a-In–Ga–Zn–O with cation ratio In:Ga:Zn = 2:3:1, In atom (bonded to 6 O; 2.64 Å from the defect) at an O vacancy (charge +2; the missing O was bonded to 2 In, 1 Ga and 1 Zn; nearest metals In at 2.3 Å, In at 2.6 Å, Zn at 2.7 Å, Ga at 2.7 Å and In at 3.4 Å) | r2SCAN (remark: such values missed their lab check, which had only other elements; a learned potential made the glass) | ¹¹⁵In nuclear quadrupole coupling constant (C_Q): 213 MHz | asymmetry parameter η of the electric field gradient tensor: 0.26
non-crystalline In-Ga oxide of metal composition In:Ga = 2:1, In atom (bonded to 5 O at 2.03 to 2.19 Å), pristine structure from quench run 4 | LAK on r2SCAN geometries (remark: such values missed their lab check, which had only other elements; a learned potential made the glass; the sign means little, as η is near 1) | ¹¹⁵In nuclear quadrupole coupling constant (C_Q): -323 MHz
a-In–Ga–Zn–O with cation ratio In:Ga:Zn = 3:1:1, In atom (bonded to 5 O at 2.08 to 2.21 Å), pristine structure from quench run 8 | r2SCAN with semicore states (remark: such values missed their lab check, which had only other elements; a learned potential made the glass) | ¹¹⁵In nuclear quadrupole coupling constant (C_Q): 314 MHz
amorphous In-Ga-Zn oxide (In:Ga:Zn = 2:1:2), In atom (with a share of the trapped electrons; neighbours O at 2.11, 2.18 and 2.25 Å; nearest metal In at 2.89 Å; 4.06 Å from the defect) at interstitial H (charge -1; as a hydroxyl; nearest metals Zn at 2.4 Å, In at 2.5 Å, Zn at 2.7 Å, In at 2.9 Å and In at 3.0 Å) | r2SCAN (remark: such values missed their lab check, which had only other elements; a learned potential made the glass; it may ionize in a larger cell; metals trap two of the electrons, and in HSE06 such forms are almost never as stable as charge +1) | ¹¹⁵In nuclear quadrupole coupling constant (C_Q): -310 MHz | asymmetry parameter η of the electric field gradient tensor: 0.78
a-In–Ga–Zn–O with cation ratio In:Ga:Zn = 1:1:2, In atom (bonded to 5 O; 3.17 Å from the defect) at an O vacancy with one H 2.1 Å away (charge -1; as H on metal; the missing O was bonded to 2 Ga and 1 Zn; the metals nearest to the vacant site are Ga at 1.4 Å, Ga at 1.4 Å, Zn at 2.1 Å, In at 3.1 Å and Zn at 3.1 Å) | LAK on r2SCAN geometries (remark: such values missed their lab check, which had only other elements; a learned potential made the glass; metals trap two of the electrons, and in HSE06 such forms are almost never as stable as charge +1; the sign means little, as η is near 1) | ¹¹⁵In nuclear quadrupole coupling constant (C_Q): -197 MHz
non-crystalline In-Zn oxide of metal composition In:Zn = 5:1, In atom (bonded to 6 O at 2.17 to 2.30 Å), pristine structure from quench run 6 | r2SCAN with semicore states (remark: such values missed their lab check, which had only other elements; a learned potential made the glass) | ¹¹⁵In nuclear quadrupole coupling constant (C_Q): 176 MHz
a-In–Ga–Zn–O with cation ratio In:Ga:Zn = 2:1:3, In atom (bonded to 5 O at 2.02 to 2.20 Å), pristine structure from quench run 5 | r2SCAN with semicore states (remark: such values missed their lab check, which had only other elements; a learned potential made the glass) | ¹¹⁵In nuclear quadrupole coupling constant (C_Q): -139 MHz
non-crystalline In-Zn oxide of metal composition In:Zn = 2:1, In atom (bonded to 5 O; 3.78 Å from the defect) at interstitial H (charge -1; as H on metal; nearest metals Zn at 1.6 Å, Zn at 1.7 Å, In at 2.9 Å, In at 3.3 Å and Zn at 3.6 Å) | r2SCAN (remark: such values missed their lab check, which had only other elements; a learned potential made the glass; usually not the lowest form at this charge; includes a lasting rearrangement of the glass) | ¹¹⁵In nuclear quadrupole coupling constant (C_Q): 153 MHz | asymmetry parameter η of the electric field gradient tensor: 0.34
non-crystalline In-Zn oxide of metal composition In:Zn = 1:1, In atom (bonded to 5 O; 3.35 Å from the defect) at an O vacancy (charge +2; the missing O was bonded to 1 In and 2 Zn; nearest metals Zn at 2.1 Å, Zn at 2.1 Å, In at 2.5 Å, In at 3.4 Å and Zn at 3.5 Å) | r2SCAN (remark: such values missed their lab check, which had only other elements; a learned potential made the glass) | ¹¹⁵In nuclear quadrupole coupling constant (C_Q): -126 MHz | asymmetry parameter η of the electric field gradient tensor: 0.60
amorphous In2O3, In atom (bonded to 5 O and 1 H; to 6 O without the defect; 2.08 Å from the defect) at an O vacancy holding one H (charge +1; as H on metal; the missing O was bonded to 4 In; nearest metals In at 2.1 Å, In at 2.1 Å, In at 2.4 Å, In at 2.5 Å and In at 3.5 Å) | HSE06 on r2SCAN geometries (remark: such values missed their lab check, which had only other elements; a learned potential made the glass; the sign means little, as η is near 1) | ¹¹⁵In nuclear quadrupole coupling constant (C_Q): 164 MHz
non-crystalline In-Ga oxide of metal composition In:Ga = 3:1, In atom (bonded to 5 O; to 6 O without the defect; 2.36 Å from the defect) at an O vacancy (charge +2; the missing O was bonded to 4 In; nearest metals In at 2.2 Å, In at 2.4 Å, In at 2.7 Å, In at 2.7 Å and In at 3.3 Å) | r2SCAN (remark: such values missed their lab check, which had only other elements; a learned potential made the glass; includes a lasting rearrangement of the glass) | ¹¹⁵In nuclear quadrupole coupling constant (C_Q): 286 MHz | asymmetry parameter η of the electric field gradient tensor: 0.35
a-In–Ga–Zn–O with cation ratio In:Ga:Zn = 3:2:1, In atom (bonded to 5 O; 3.85 Å from the defect) at interstitial H (charge -1; as H on metal; nearest metals Ga at 1.6 Å, Ga at 2.9 Å, In at 3.0 Å, Zn at 3.5 Å and Ga at 3.5 Å) | HSE06 on r2SCAN geometries (remark: such values missed their lab check, which had only other elements; a learned potential made the glass; usually not the lowest form at this charge) | ¹¹⁵In nuclear quadrupole coupling constant (C_Q): -274 MHz